First-principles data

When orthorhombic Cs2SnF2Br2Cl2 [Fmmm] is calculated with DFT-HSE06, the density ρ is 3.678 g/cm³, the mean nearest-neighbour (NN) spacing is 2.604 Å and the average Sn-site bond length (2 nearest neighbors) is 1.983 Å.
When MoS3 [P63] is calculated with DFT (LDA), the CBM effective mass is 0.69 m0.
When trigonal Zr3Se2Te4 [P-3m1] is calculated with r2SCAN+D3(BJ), the K0 is 29 GPa.
We ran HSE03 on tetragonal ordered Hf0.5Ti0.5Pd3 [P4/mmm] (remark: doubtful: the average over energy may be far from the value at the Fermi level itself, and can even change the other way) and found that its electronic density of states near the Fermi level (within about 0.4 eV) is 0.474 states/eV per atom.
When orthorhombic BeCd2Te3 [Cmc2_1] (lattice parameters set to BeHg2Te3 values) is calculated with DD-r2SCANH, the computed band gap is 2.49 eV.
We ran DFT-HSE06 on pyrite-type SiN2 ([001] axis strained by +2.4%, remaining dimensions unchanged) (remark: doubtful) and found that its hole eff. mass (directional harmonic avg.) is 0.661 m0.
When trigonal Ti3Br2Cl4 [P3m1] is calculated with r2SCAN+D3(BJ), the CBM effective mass is 1.41 m0.
We ran DFT-PBEsol on hexagonal Ti2PtCuAl2 [P-6m2] and found that its atomic volume is 14.7 Å^3/atom.
We ran DFT-PBEsol on cubic Ba4P2S [Fd-3m] (remark: without LO-TO splitting) and found that its highest-frequency Γ mode without LO–TO splitting is 238 cm⁻¹.
We ran HISS on triclinic Co4Pt6Ni2CuAu3 [P1] and found that its electronic density of states near the Fermi level (within about 0.4 eV) is 0.264 states/eV per atom, its degree of spin polarisation around EF is -13.80 % and its maximum atom-resolved spin moment is 2.335 Bohr magnetons.
We ran DFT-PBEsol on tetragonal Mg4LaAl3 [P4/mmm] (-3% (100) biaxial strain) and found that its atomic volume is 22.7 Å^3/atom.
When hexagonal Co6BSiGe [P-6] (FM state) is calculated with DFT (LDA), the magnetic moment is 0.45 μ_B/atom.